Compound	Case	Functional	Remark	¹⁷O C_Q [MHz]
amorphous InGaZnO4 of low density (5.53 g/cm³)	O atom (bonded to 3 Ga at 1.89 to 1.92 Å), defect-free, quenched sample 4	r²SCAN with semicore states	such values missed their lab check; a learned potential made the glass	5.45